Calculated properties

alpha-quartz SiO2 [P3221], Mg on Si's site next to interstitial H, charge 0, spin 1/2, about C1 symmetry, nucleus: Mg with 4 O at 1.80 to 1.99 Å, part of the defect, 1.89 Å from the atom with the most spin
functional: PBEsol on HSE06 geometries
e²qQ/h for ²⁵Mg: -19.2 MHz
net spin within the atom's Voronoi cell: -0.005 electrons

SiHCl(ads) → SiCl(ads) + H(ads) on Ni-terminated δ-Ni$_2$Si(100) (axes b < a < c)
functional: harmonic transition-state theory on r²SCAN+rVV10//rev-vdW-DF2
remark: the same calculation in rev-vdW-DF2 missed its lab check on barriers
base-10 logarithm of the forward reaction rate constant in s⁻¹ at 200 °C: 10.3
base-10 logarithm of the forward reaction rate constant in s⁻¹ at 300 °C: 11.0
base-10 logarithm of the forward reaction rate constant in s⁻¹ at 400 °C: 11.4
log10 of the reverse rate coefficient in s⁻¹ per surface site at 300 °C, for unit coverages of the reacting species: 13.1

SiH$_2$Cl$_2$ on the Si-terminated (110) surface of Mo$_3$Si
functional: rev-vdW-DF2
remark: this method missed its lab check; some starts fell apart, so it may be short-lived
binding energy to the surface (negative if bound): -1.57 eV
formation energy (gas-phase references: HCl, SiH$_4$, H$_2$): -3.16 eV

surface reaction HCO_ads → CO_ads + H_ads on single-crystal Mo(111)
functional: harmonic transition-state theory on optB88-vdW//rev-vdW-DF2
remark: the same calculation in rev-vdW-DF2 missed its lab check on barriers
base-10 logarithm of the forward reaction rate constant in s⁻¹ at 200 °C: 12.4
base-10 logarithm of the forward reaction rate constant in s⁻¹ at 300 °C: 12.5
base-10 logarithm of the forward reaction rate constant in s⁻¹ at 400 °C: 12.6
log10 of the reverse rate coefficient in s⁻¹ per surface site at 300 °C, for unit coverages of the reacting species: 6.5

a free-standing (01-12) film of 8 cation layers cut from α (corundum, R-3c) Al2O3, indexed on a 4.8 × 4.8 × 13.0 Å cell, with 1 NH3 taken up on each face per 24 Å² cell
functional: one-shot HSE06 on r²SCAN+rVV10 orbitals and geometries
remark: not checked against measurements; sensitive to the arrangement of H; the k-mesh can miss a band edge
ionisation energy (mean of both faces): 5.13 eV

bare W(110), dicarbonyl(methylcyclopentadienyl)(nitrosyl)molybdenum adsorbed, 1.13 nm² cell
functional: transition-state theory on optB88-vdW//r²SCAN+rVV10
remark: not checked against measurements; the adsorbed molecule has a nearly broken bond
Arrhenius activation energy E$_a$,des for desorption of the intact molecule, T = 250 °C: 6.03 eV
log10 of the rate constant for non-dissociative desorption in s⁻¹ at 150 °C: -50.1
log10 of the rate constant for non-dissociative desorption in s⁻¹ at 250 °C: -36.4
log10 of the rate constant for non-dissociative desorption in s⁻¹ at 350 °C: -27.1
log10 of the rate constant for non-dissociative desorption in s⁻¹ at 450 °C: -20.4

the reaction CNH* → CN* + H* on Al-terminated θ-CuAl2(001)
functional: optB88-vdW//rev-vdW-DF2
remark: the same calculation in rev-vdW-DF2 missed its lab check; the surface itself rearranges
E$_a$ from the adsorbed reactant: 0.93 eV

amorphous SiC:H with a hydrogen content of 42 at.% (simulation cell Si$_{40}$C$_{44}$H$_{60}$), reaction Si-C + H2O → Si-OH + H-C of one molecule with one Si-C bond, single site chosen for low TS energy, bond length: 1.92 Å, attacked Si coordination: 1 H + 3 C, leaving C coordination: 4 Si, angles to the bond at that C: 82°, 110°, 130°
functional: r²SCAN+rVV10
remark: barely checked against measurements; the glass is a bond-switching model; probably about 0.2 eV too low, to judge by coupled cluster on molecules
TS energy (relative to the isolated molecule and bare glass): 0.98 eV
ΔE‡ relative to the molecule's lowest minimum beside the bond: 0.96 eV

BCl$_3$(ads) on bare monoclinic-phase ZrO$_2$($\bar{1}$11), non-dissociative adsorption, θ = 0.75 nm⁻²
functional: r²SCAN+rVV10
remark: not checked against measurements
ΔE$_{ads}$ (negative means binding): -2.87 eV

bare Ru(0001), C atom (bonded to H and 2 C, and to Ru of the surface) of intact adsorbed (benzene)(1,3-cyclohexadiene)ruthenium, coverage 0.99 per nm²
functional: r²SCAN ΔSCF on r²SCAN+rVV10 geometries
remark: not checked against measurements; partly dissociated, with a bond stretched by over 18%; at best metastable, as a reacted form is lower
core-level C 1s binding-energy shift (relative to C bonded to H, 2 C and Ru in gaseous Ru(C6H6)(chd), 1.42, 1.42 and 2.21 Å from its heavy neighbours, after adding the adsorbate-free surface's work function): -1.67 eV
initial-state part of the C 1s shift (relative to C bonded to H, 2 C and Ru in gaseous Ru(C6H6)(chd), 1.42, 1.42 and 2.21 Å from its heavy neighbours, after adding the adsorbate-free surface's work function): 0.80 eV
final-state (screening) part of the C 1s shift (relative to C bonded to H, 2 C and Ru in gaseous Ru(C6H6)(chd), 1.42, 1.42 and 2.21 Å from its heavy neighbours, after adding the adsorbate-free surface's work function): -2.47 eV

near-interface Si dangling bond with three C neighbours at nitrided SiO$_2$ on the (0001) and (000-1) faces of 4H-SiC, 0.7 Å into the 4H-SiC from interface 1, the Si face, (0001), of 4H-SiC against nitrided SiO2, total charge 0, reaction: Si• + H2 → Si-H + H
functional: HSE06 + transition-state theory with a kT/h prefactor
remark: one path at one site in one model; this method missed its lab check
log10(k$_f$/s⁻¹) with zero-point energy correction at 125 °C: 6.4
log10(k$_f$/s⁻¹) with zero-point energy correction at 400 °C: 9.3

the gas-phase dissociative electron attachment e⁻ + IrCp(CO)(OH2) → IrCp(CO)⁻ + H2O
functional: r²SCAN-D4//ωB97X-D3(BJ)
remark: not checked against measurements
thermodynamic threshold energy at 0 K: -0.85 eV

atomic O adsorbed on hydroxylated rutile SnO2(110), with 4.7 terminal OH and 4.7 bridging OH per nm², coverage 0.78 per nm², reacted: O2H (with OH from the surface, on Sn)
functional: rev-vdW-DF2//r²SCAN+rVV10
remark: not checked against measurements; depends on the slab's thickness; other products may be lower
reactive adsorption energy E$_{ads}$ vs. gas-phase adsorbate (more negative = stronger binding): -2.27 eV

Sc-doped wurtzite GaN with Sc on 41.7% of cation sites, confined to alternate (0001) planes, fully relaxed Ga$_{28}$Sc$_{20}$N$_{48}$ supercell
functional: r²SCAN+rVV10
mean Bader charge on Sc atoms: 1.88 e
mean Bader charge on Ga atoms: 1.63 e
mean Bader charge on N atoms: -1.73 e

the gas-phase dissociation SI2⁻ → SI⁻ + I
functional: ωB97M-V//ωB97X-D3(BJ)
remark: not checked against measurements
0 K dissociation energy: 1.16 eV

amorphous In-Ga-Zn oxide (In:Ga:Zn = 1:1:4), O atom (bonded to 1 In, 1 Ga and 1 Zn; 2.80 Å from the defect) at interstitial H (charge -1; as H on metal; nearest metals Zn at 1.6 Å, Zn at 1.7 Å, Zn at 2.9 Å, Ga at 3.2 Å and In at 3.5 Å)
functional: DFT-r2SCAN
remark: not checked against measurements; a learned potential made the glass; usually not the lowest form at this charge; includes a lasting rearrangement of the glass; without the cell's charged background, about 0.2 eV higher per unit of positive charge; with the core hole its sign may differ
ΔE$_B$(O 1s, initial state) with respect to the pristine-film O average: -0.03 eV
O 1s binding energy shift in the initial-state approximation, relative to the same atom without the defect: 0.41 eV

the gas-phase reaction GaMe2(StBu) → GaMe2(SH) + Me2C=CH2
functional: transition-state theory on PBE0-D3(BJ)
remark: not checked against measurements
log10 of the high-pressure-limit rate constant in s⁻¹ at 200 °C: -10.4
log10 of the high-pressure-limit rate constant in s⁻¹ at 300 °C: -6.0
log10 of the high-pressure-limit rate constant in s⁻¹ at 400 °C: -2.9

2,2,6,6-tetramethyl-3,5-heptanedione (enol) adsorbed on bare TiN(100), non-dissociative adsorption, θ = 0.56 nm⁻²
functional: r²SCAN+rVV10
substrate deformation energy E$_{def}$,sub: 1.00 eV
energy cost of distorting the adsorbate from its free geometry to its adsorbed geometry: 2.99 eV
interaction energy of the strained adsorbate and surface in the distortion/interaction analysis: -6.36 eV
nonlocal dispersion contribution to the adsorption energy: -0.97 eV

ScNiSn [P-62m], r2SCAN structure
functional: LAK + Boltzmann transport with a constant mean free path
remark: the same calculation in r2SCAN missed its lab check; so anisotropic that a polycrystal's value can lie far from the mean; numerically unsure, as it hardly conducts in one direction
ordinary R$_H$ at 295 K (H ∥ a, low-field limit, negative if electron-like): 1.49 ×10⁻¹⁰ m³/C
ordinary Hall coefficient R$_0$ in the low-field limit (T = 295 K, H ∥ c, negative for electrons): 57.4 ×10⁻¹⁰ m³/C
direction-averaged ordinary low-field Hall coefficient R$_H$ at 295 K (negative for electrons): 20.1 ×10⁻¹⁰ m³/C

Ni(C$_6$H$_4$NO$_2$)(H$_2$O)$_4$⁺ (aq), octahedral, triplet, ligand bound by 1 carboxyl O and 1 ring N; ligand, in any protonation state: picolinate
functional: ωB97M-V/SMD//B3LYP-D4 with 12 explicit outer waters
combined IAO charge of all outer-sphere H2O molecules: 0.16 e

W_4/m-HfO$_2$($\bar{1}$11) (clean surface), lowest-energy non-flat-lying structure
functional: r²SCAN+rVV10
minimum W–W distance within the cluster: 2.25 Å
shortest interatomic distance to O in the surface: 2.08 Å
net Bader charge of the cluster: 0.77 e
net Hirshfeld spin moment of the cluster: 0.0 μ_B
binding energy of the cluster to the surface, relative to the free cluster in the same frozen geometry (positive if bound): 7.75 eV

TiO$_2$ (rutile), (100) film at -0.5% biaxial strain, space group Pnnm, the ideal rutile cell's axes
functional: DFT-PBEsol
remark: the same calculation in r2SCAN+rVV10 missed its lab check; its symmetry isn't settled; r2SCAN+rVV10 missed a lab check of how strain shifts anatase's soft mode; undoped rutile TiO2 comes out much too soft
frequency of the a-polarised soft phonon: 89 1/cm
soft-mode frequency ω$_s$ in the b direction: 100 1/cm
soft-mode frequency along the c axis: 79 1/cm
a-axis soft-mode contribution normalized to the a-axis ionic dielectric constant: 0.99
b-axis soft-mode contribution normalized to the b-axis ionic dielectric constant: 0.99
Δε$_{soft}$/ε$_{ion}$ along c: 1

zinc-blende GeSi [F-43m], Bi on Si's site, with the pure elements as reservoirs
functional: r²SCAN with HSE06 band edges
remark: not checked against measurements
defect formation energy E^f for a mid-gap Fermi level: 1.32 eV
favored charge state for the Fermi level at the gap center: 1 e

TaNiB2 [Pnma], r2SCAN structure, axes b < a < c
functional: DFT-HSE06
Fermi velocity averaged over the Fermi surface: 5.30 ×10⁵ m/s